DFT results

* Al2NP (space group P3m1), (0001) in-plane biaxial strain of +1.2%: DFT-PBEsol (0001) out-of-plane strain -0.608 %
* Ba3Hf2TiO9 (barium hafnium titanium oxide) (space group P4/mmm): DFT-r2SCAN CBM effective mass 0.76 m₀
* LuNiFeO4 (lutetium nickel iron oxide) (space group R3m): PET-OMat-S (machine-learned potential) lowest zone-centre optic mode frequency (negative when imaginary) 86.11 cm-1
* ordered In0.5Al1.5O3 (space group Cm): DFT (LDA) m_h* (harmonic average over directions) 2.183 m₀
* ordered Mg0.5Cd0.5Se (space group P3m1): PBEsol+D3 cell volume per atom 26 Å3/atom
* Sr2MgBiO6 (strontium magnesium bismuth oxide) (space group Fm-3m): MACE-MPA-0 (machine-learned potential) (remark: without LO-TO splitting) ω_max(Γ) 667 cm-1
* Al4PSbAs2 (space group I-4), +2.4% biaxial strain in the (110) plane: DFT-PBE calculated E_g 0.9 eV
* Co2RuSi (cobalt ruthenium silicide) (space group Fm-3m), in the unit cell of Co2FeSi: DFT (LDA) (remark: without LO-TO splitting) ω_max(Γ) 327 cm-1
* BaPbNb2O6 (barium lead niobium oxide) (space group P4/mmm): DFT-PBEsol cell volume per atom 13 Å3/atom
* ordered In0.5Ga0.5N (space group P-4m2), +2% axial strain in the [110] direction: DFT-PBE strain energy per atom 1.294 meV atom⁻¹, uniaxial tensile stress (negative in compression) 2.370 GPa
* AgInCr2O8 (silver indium chromium oxide) (space group I-4), (001) in-plane biaxial strain of +0.8%: DFT-PBE (remark: doubtful) (001) out-of-plane strain -1.174 %
* Ni-In-Bi compound Ni3In2Bi2 (space group C2/m), (010) in-plane biaxial strain of -2.4%: DFT-PBE D(E) averaged from about 0.2 eV below to about 0.2 eV above E_F 0.503 states/eV per atom
* GeSnS2Se2 (space group P3m1): r2SCAN+D3(BJ) CBM effective mass 0.37 m₀
* Cd5ZnSSe5 (space group Cm): LAK CBM effective mass 0.13 m₀
* ordered Ga0.5Sc0.5N (space group R-3m): DFT-PBEsol cell volume per atom 10 Å3/atom
* Tl2BiSbTe4 (space group C2/m): PET-OMat-S (machine-learned potential) G_VRH 12.87 GPa, E_Hill 33.36 GPa, VRH Poisson's ratio 0.296, longitudinal sound speed in the polycrystalline material 2.479 km s⁻¹, polycrystalline shear wave velocity 1.334 km s⁻¹, θ_D^el 134.4 K